With r²SCAN, we obtain for monoclinic Mg4Ag3Zn2 (space group C2/m) a small-sphere absorption in water over the 400–700 nm range of 9.9 μm²/μm³ and a small-sphere absorption in water over the 700–1350 nm range of 3.0 μm²/μm³.
Calculations on Ca2AgGe (space group Fm-3m) with r²SCAN yield an average partial charge on calcium by Bader partitioning of 1.35 e, an average partial charge on silver by Bader partitioning of -0.96 e and an average partial charge on germanium by Bader partitioning of -1.74 e.